Calculated properties

transition-state theory on rev-vdW-DF2//r2SCAN+rVV10 run on hydroxylated monoclinic HfO2(-111), with 2.3 terminal OH and 2.3 bridging OH per nm², reaction O-H* + Ru(EtCp)2 → O-Ru(EtCp)* + EtCpH (Ru(EtCp)2 = bis(ethylcyclopentadienyl)ruthenium), 1.31 nm² cell, gas at 10 Pa (remark: this method missed its lab check on sticking probabilities) finished: Arrhenius activation energy for reaction from the adsorbed state (250 °C) = 1.84 eV, log10 of the first-order rate constant for reaction of the adsorbed species, in s⁻¹, at 250 °C = -5.0, log10 of the reverse rate constant in s⁻¹ at 250 °C = 8.5, log10 of the reaction probability at 250 °C = -15.7
transition-state theory on optB88-vdW//r2SCAN+rVV10 run on amorphous SiO2 with 4.1 OH per nm², reaction O-H* + NiCp2 → O-Ni(C5H5)* + CpH (NiCp2 = bis(cyclopentadienyl)nickel), 1.45 nm² cell, gas at 10 Pa (remark: r2SCAN+rVV10 missed its lab check on sticking probabilities; its electronic state is in doubt; one patch of a glass that a learned potential made; the reference surface relaxed to a lower form; the slab has a lower form) finished: log10 of the reverse rate constant in s⁻¹ at 250 °C = 7.3
r2SCAN+rVV10 run on TiN(111) surface with a full O monolayer at bulk-continuation N sites, one in three O present as O-H, HfCl4 adsorbed on a full inhibitor layer of 3-hexyne (bound by hexyne + H* → C6H11*; 3.1 per nm²), surface cell area 1.62 nm² finished: shortest Hf–H distance between the molecule and an inhibitor (Hf in the molecule, H in the inhibitor) = 3.38 Å, vertical distance of the precursor's Hf above the undisturbed layer's highest heavy atom = 2.1 Å, Q_Bader(adsorbate) = 0.01 e
r2SCAN+rVV10 run on clean Co(0001) surface, reaction C2H5O* + H2 → EtOH + H* at a full inhibitor layer of ethanol (bound by EtOH → C2H5O* + ½ H2; 5.4 per nm²), surface cell area 1.47 nm² (remark: this method missed its lab check on layers' densities and losses) finished: transition-state energy relative to the separated reactants = 0.52 eV, ΔE_rxn (separated reactants → adsorbed products) = -0.41 eV, reaction energy from the separated reactants to the separated products = 0.18 eV, gaseous product desorption energy = 0.59 eV
transition-state theory on r2SCAN+rVV10 run on 2×1-reconstructed Si(100) with both atoms of each dimer terminated by one H apiece, reaction Si-H* + Mo(NtBu)2(NMe2)2 → Si-(Mo(NtBu)2(NMe2)2·H)* (Mo(NtBu)2(NMe2)2 = bis(tert-butylimido)bis(dimethylamido)molybdenum), 2.36 nm² supercell, gas pressure 10 Pa (remark: this method missed its lab check on sticking probabilities; the product can fall back, so it assumes a further step that takes 1 s; with estimated vibrations) finished: log10 of the net rate per site in s⁻¹ at 150 °C, ignoring competing reactions = -10.6, log10 of the net rate per site in s⁻¹ at 250 °C, ignoring competing reactions = -11.5, log10 of the net rate per site in s⁻¹ at 350 °C, ignoring competing reactions = -12.1, log10 of the net rate per site in s⁻¹ at 450 °C, ignoring competing reactions = -12.5
transition-state theory on optB88-vdW//r2SCAN+rVV10 run on bare Ru(0001), reaction RuO4 → RuO3* + O* at a full inhibitor layer of butanoic acid (bound by nPrCOOH → C4H7O2* + ½ H2; 6.3 per nm²), 1.57 nm² cell, gas at 10 Pa (remark: not checked against measurements; from a constrained structure, not a true saddle; the adsorbed precursor is ionized, so this holds only at about one per cell; the inhibitors move aside, over an unknown barrier; the rate leaves out the wait in a deeper state, so may be far too fast; the top may be a constrained point on the way into the layer; with estimated vibrations) finished: log10 of the first-order rate constant for reaction of the adsorbed species, in s⁻¹, at 250 °C = -13.2
r2SCAN+rVV10 run on clean W(110) surface, reaction TaCl5 → TaCl4* + Cl* at a full inhibitor layer of aniline (bound by aniline → C6H6N* + ½ H2; 2.7 per nm²), less one molecule per cell,, surface cell area 1.48 nm² (remark: not checked against measurements) finished: transition-state energy relative to the separated reactants = -3.28 eV, ΔE‡ (from the adsorbed state) = 0.52 eV, ΔE_rxn (separated reactants → adsorbed products) = -3.39 eV
transition-state theory on optB88-vdW//r2SCAN+rVV10 run on clean Cu(111) surface, reaction [C4H9S]* + RuCpEt(CO)2 → Et* + [C4H9S]Ru(C5H5)(CO)2 (RuCpEt(CO)2 = dicarbonyl(cyclopentadienyl)(ethyl)ruthenium) at a full inhibitor layer of butanethiol (bound by BuSH → C4H9S* + ½ H2; 6.1 per nm²), 1.48 nm² supercell, gas pressure 10 Pa (remark: not checked against measurements; a surface atom is drawn up, over an unknown barrier; an inhibitor lifts off the surface, over an unknown barrier; from a constrained structure, not a true saddle; with estimated vibrations) finished: log10 of the first-order rate constant for reaction of the adsorbed species, in s⁻¹, at 250 °C = -31.2
optB88-vdW//r2SCAN+rVV10 run on distorted cubic TaN(100), bare, tetrakis(dimethylamido)hafnium adsorbed on a full inhibitor layer of 3-hexyne (bound by hexyne → C6H9* + ½ H2; 3.2 per nm²), less one molecule per cell,, surface cell area 1.54 nm² (remark: not checked against measurements; its electronic state is in doubt; the ideal slab's distortion is peculiar to this cell) finished: adsorption energy for molecular (undissociated) adsorption, negative if favourable = -1.24 eV
HSE06-D3(BJ)//r2SCAN+rVV10 run on amorphous MoO3 with 4.1 OH per nm² (a model of molybdenum's native oxide), reaction Ru(EtCp)2 → C14H17Ru* + H* (by C-H scission, and then H2O leaves to the gas; Ru(EtCp)2 = bis(ethylcyclopentadienyl)ruthenium) at a full inhibitor layer of 3-hexyne (bound by hexyne + H* → C6H11*; 2.7 per nm²), less one molecule per cell,, 1.46 nm² cell (remark: not checked against measurements; one patch of a glass that a learned potential made) finished: ΔE_rxn (separated reactants → adsorbed products) = -0.73 eV, reaction energy from the separated reactants to the separated products = -0.01 eV
ωB97M-V//r2SCAN+rVV10 run on a-Si3N4 surface bearing 4.3 NH2 groups and 4.3 NH groups per nm², reaction N-H* + HfCl4 → N-HfCl3* + HCl at a full inhibitor layer of (3-aminopropyl)triethoxysilane (bound by APTES → SiC9H22NO3* + H*; 1.7 per nm²), less one molecule per cell,, surface cell area 1.16 nm² (remark: not checked against measurements; its edge-sharing tetrahedra may be unusually reactive; one patch of a glass that a learned potential made; the slab has a lower form) finished: ΔE_rxn (separated reactants → adsorbed products) = -1.86 eV
transition-state theory on rev-vdW-DF2//r2SCAN+rVV10 run on Cu2O(100) with 5.6 bridging OH per nm² (a model of copper's native oxide), carrying the product of O-H* + Ru(EtCp)(dmpd) → O-Ru(EtCp)* + Hdmpd, H2 adsorbed, 1.43 nm² supercell, gas pressure 10 Pa (remark: not checked against measurements; the precursor's own reaction is doubtful) finished: log10 of the equilibrium fractional coverage of the molecular (non-dissociated) precursor state at 250 °C, ignoring its reactions = -7.9
transition-state theory on r2SCAN+rVV10 run on wurtzite-phase ZnO(0001) hydroxylated to a coverage of 5.6 bridge-bonded OH per nm², reaction MoO2Cl2 → MoO2Cl* + Cl* at a full inhibitor layer of butanethiol (bound by BuSH + OH* → C4H9S* + H2O; 5.5 per nm²), 1.44 nm² supercell, gas pressure 10 Pa (remark: not checked against measurements; from a constrained structure, not a true saddle; the inhibitors move aside, over an unknown barrier; the polar slab has an unscreened field; the top lies beyond the product, and no barrier on the way was located; with estimated vibrations) finished: log10 of the prefactor of the reaction from the adsorbed state in s⁻¹ at 400 °C = 11.1
transition-state theory on HSE06-D3(BJ)//r2SCAN+rVV10 run on hydroxylated monoclinic ZrO2(-111), with 4.5 bridging OH per nm², reaction O-H* + Mo(cht)(CO)3 → O-Mo(CO)3(cht·H)* (Mo(cht)(CO)3 = tricarbonyl(cycloheptatriene)molybdenum), 1.33 nm² cell, gas at 10 Pa (remark: r2SCAN+rVV10 missed its lab check on sticking probabilities; a lower, reacted state exists; includes a rearrangement of the surface; the product can fall back, so it assumes a further step that takes 1 s) finished: log10 of the net rate per site in s⁻¹ at 150 °C, ignoring competing reactions = -6.1, log10 of the net rate per site in s⁻¹ at 250 °C, ignoring competing reactions = -7.8, log10 of the net rate per site in s⁻¹ at 350 °C, ignoring competing reactions = -8.9, log10 of the net rate per site in s⁻¹ at 450 °C, ignoring competing reactions = -9.7
transition-state theory on rev-vdW-DF2//r2SCAN+rVV10 (no better than guessing on published processes) run on Co(0001), with a full layer of H in fcc hollows versus methylated amorphous SiO2 (a model of SiOCH), with 2.8 Si-CH3 and 1.4 OH per nm², initial uptake of bis(ethylcyclopentadienyl)ruthenium with no inhibitor, precursor pressure at the surface 10 Pa (remark: this method missed its lab check on sticking probabilities; first steps on ideal surfaces, not a film's selectivity; one patch of a glass that a learned potential made; the limits are for a further step that takes 1 s or no time; the slab may have a lower form; this approach missed its lab check on selectivity; uptake on H-covered Co may be too high; uptake on SiOCH may be too high) finished: lower bound of log₁₀(rA/rB) with A = H-covered Co and B = SiOCH at 150 °C = 1.2, upper bound on log10 of the H/Co-to-SiOCH uptake rate ratio (150 °C) = 4.2
transition-state theory on r2SCAN+rVV10 run on a-WO3 surface (4.1 OH nm⁻²) representing the native oxide of tungsten, HfCl4 adsorbed on a full inhibitor layer of trimethoxy(propyl)silane (bound by Si(nPr)(OMe)3 + H* → SiC5H13O2* + CH4O; 2.0 per nm²), less one molecule per cell,, surface cell area 1.46 nm² (remark: not checked against measurements; one patch of a glass that a learned potential made; with estimated vibrations) finished: activation energy for molecular desorption from the Arrhenius equation at 250 °C = 1.60 eV, log₁₀ of the Arrhenius prefactor for desorption of the intact molecule, in s⁻¹, at 250 °C = 17.8, base-10 logarithm of the rate constant for desorption of the intact molecule in s⁻¹ at 150 °C = -1.3, base-10 logarithm of the rate constant for desorption of the intact molecule in s⁻¹ at 250 °C = 2.4, base-10 logarithm of the rate constant for desorption of the intact molecule in s⁻¹ at 350 °C = 4.8